Calculated properties

Calculations on C14H18MgO6 (space group P2_1/c) with r2SCAN+rVV10 yield a Bader volume averaged over Mg sites of 4.6 Å3, a Bader volume averaged over H sites of 6.3 Å3, a Bader volume averaged over C sites of 8.7 Å3 and a Bader volume averaged over O sites of 15.9 Å3.
Calculations on Y2Ni5Si4 (space group Fmmm) with r²SCAN yield an Y 4d orbital occupancy per atom of 2.2, an E_F-referenced center of mass of the occupied Y 4d partial DOS of -2.72 eV, a Ni 3d orbital occupancy per atom of 8.9, an E_F-referenced center of mass of the occupied Ni 3d partial DOS of -2.46 eV, a Si 3p orbital occupancy per atom of 3.1 and an E_F-referenced center of mass of the occupied Si 3p partial DOS of -3.94 eV.
With r²SCAN, we obtain for ZnGa4 (space group Fmmm) a mass density of 6.52 g/cm^3.
Calculations on Fe3Pd (space group Fm-3m) with r²SCAN yield a compression modulus of 179 GPa.
With r²SCAN, we obtain for MnCoGa2 (space group I4/mmm) a shear modulus of 72.0 GPa, a Young's modulus of 182 GPa, a Poisson's ratio (μ) of 0.27, a mass density of 8.04 g/cm^3, a hydrostatic bulk modulus of 129 GPa and a universal anisotropy index (5G_V/G_R + K_V/K_R − 6) of 0.39.
Calculations on CaHfAs2 (space group R-3m) with r²SCAN yield a Hf NQCC (absolute value) of 378 MHz, a highest nuclear quadrupole resonance frequency of hafnium of 81.1 MHz, an EFG tensor eigenvalue V_zz for As of -1.51 ×10²¹ V/m², a η_Q(As) of 0.00, an As NQCC (absolute value) of 11.4 MHz and a highest nuclear quadrupole resonance frequency of arsenic of 5.68 MHz.
With HSE06, we obtain for Li3CoO3 (space group P-1) a computed VBM–CBM gap of 3.3 eV.
Calculations on NaEu3Ti4O12 (space group Pm) with HSE06 yield a computed VBM–CBM gap of 0.0 eV.